Simulation summary

monoclinic Sc$_2$InAlO$_6$ (space group Cm); PBEsol (remark: doubtful: the cell and its end members may not have kept one structure); mixing enthalpy with respect to C2/m InScO$_3$ and C2/m AlScO$_3$ 61.39 meV per atom